Computed values

## m-hafnium(IV) oxide, Ta dopant on a Hf site complexed with a H interstitial defect, charge +1, spin 1/2, about C1 symmetry, nucleus: O with 1 H at 1.91 Å, 1 Ta at 2.06 Å and 2 Hf at 2.08 to 2.14 Å, 2.06 Å from the atom with the most spin
r²SCAN on HSE06 geometries results
remark: this charge is never the stable one
CQ(¹⁷O): -1.59 MHz
spin density integrated over the atom's Voronoi cell: 0.039 electrons